Calculated properties

Q: What does HSE06 give for a cadmium-for-zinc substitution in SnZnNb4C2 (P-6m2) (1 in every 4 substituted)?
A: The density of states within about 0.4 eV of the Fermi level is 0.377 states/eV per atom.